We ran r²SCAN on an O atom (bonded to 3 Ga; 1.77 Å from the defect) at interstitial H (charge -1; as a hydroxyl; nearest metals Ga at 2.4 Å, Ga at 2.5 Å, In at 2.6 Å, Ga at 3.0 Å and Ga at 3.1 Å) in non-crystalline In-Ga oxide of metal composition In:Ga = 1:5 (remark: not checked against measurements; a learned potential made the glass; metals trap two of the electrons, and in HSE06 such forms are almost never as stable as charge +1; without the cell's charged background, about 0.2 eV higher per unit of positive charge; with the core hole its sign may differ) and found that its initial-state contribution to the O 1s binding energy shift from the average over O atoms in the defect-free film is -0.01 eV and its change in the atom's initial-state O 1s binding energy on introducing the defect is -0.03 eV.
We ran LAK on r²SCAN geometries on an In atom (bonded to 5 O; 3.87 Å from the defect) at an O vacancy with one H 2.3 Å away (charge -1; as H on metal; the missing O was bonded to 1 In and 3 Zn; the metals nearest to the vacant site are In at 1.5 Å, Zn at 1.7 Å, Zn at 1.9 Å, Zn at 2.4 Å and Zn at 3.4 Å) in non-crystalline In-Zn oxide of metal composition In:Zn = 1:1 (remark: such values missed their lab check, which had only other elements; a learned potential made the glass; it may ionize in a larger cell; metals trap two of the electrons, and in HSE06 such forms are almost never as stable as charge +1) and found that its nuclear quadrupole interaction constant C_Q(¹¹⁵In) is 244 MHz.
When the reaction cyclo[C(C)CHCHCHCH]* → CHCHC(C)CHCH* on Si-terminated HfSi(210) (axes b < c < a) is calculated with harmonic transition-state theory on RPBE//rev-vdW-DF2, the log10 k_f(200 °C) in s⁻¹ is -2.9, the log10 k_f(300 °C) in s⁻¹ is -0.1, the log10 k_f(400 °C) in s⁻¹ is 1.9 and the log10 k_b(300 °C) in s⁻¹, backward reaction is 5.2.
When a Zn atom (bonded to 4 O; 3.70 Å from the defect) at an O vacancy (charge 0; the missing O was bonded to 3 Ga; nearest metals Ga at 1.4 Å, Ga at 2.2 Å, Ga at 2.8 Å, Zn at 3.3 Å and Ga at 3.3 Å) in non-crystalline Ga-Zn oxide of metal composition Ga:Zn = 2:1 is calculated with r²SCAN (remark: not checked against measurements; a learned potential made the glass; with the core hole its sign may differ), the initial-state contribution to the Zn 1s binding energy shift from the average over Zn atoms in the defect-free film is 0.03 eV and the change in the atom's initial-state Zn 1s binding energy on introducing the defect is 0.19 eV.
When SiH3(NMe2) adsorbed on bare IrO2(110) (coverage 0.83 per nm², intact) is calculated with vdW-DF2 (remark: the same calculation in r2SCAN+rVV10 missed its lab check; partly dissociated, with a bond stretched by over 18%; the thin slab distorts; at best metastable, as a reacted form is lower in r2SCAN+rVV10), the E_ad (negative values indicate attraction to the surface) is -2.14 eV.
We ran rev-vdW-DF2 with spin-orbit coupling on a bilayer of PtSSe (S-Pt-Se from the bottom) on PtS2 in AbC BcA stacking (sites lettered from the bottom, anions in capitals, strained to a common lattice) (remark: not checked against measurements) and found that its valence band maximum with respect to the top-side vacuum level, at 0.27 of the Γ→K distance is -5.313 eV, its VBM weight on layer 1 from the bottom is 35 %, its VBM weight on layer 2 from the bottom is 65 %, its conduction band edge at a fraction 0.73 of the path from Γ to K with respect to the vacuum level above the slab is -4.427 eV, its layer-resolved CBM weight (layer 1, numbered bottom to top) is 21 % and its layer-resolved CBM weight (layer 2, numbered bottom to top) is 79 %.
When an F atom (bonded to C; F-C 1.31 Å; one of 2 alike) of intact adsorbed hexafluorobutadiene on bare monoclinic ZrO2(-111) (coverage 0.75 per nm²) is calculated with r²SCAN ΔSCF on r²SCAN+rVV10 geometries (remark: not checked against measurements; at best metastable, as a reacted form is lower), the core-level F 1s binding-energy shift relative to F bonded to C in gaseous C4F6, F-C 1.31 Å is -1.44 eV, the initial-state part of the F 1s shift (relative to F bonded to C in gaseous C4F6, F-C 1.31 Å) is -0.29 eV and the final-state (screening) part of the F 1s shift (relative to F bonded to C in gaseous C4F6, F-C 1.31 Å) is -1.15 eV.
We ran PBEsol on r²SCAN geometries on dissolved Fe in TiC [Fm-3m] (rich limits set by the pure elements or spontaneous vacancies, ignoring other compounds) (remark: not checked against measurements) and found that its Q_int (equilibrium, Ti-rich, from the most stable site) is 4.16 eV and its Q_int (equilibrium, C-rich, from the most stable site) is 4.82 eV.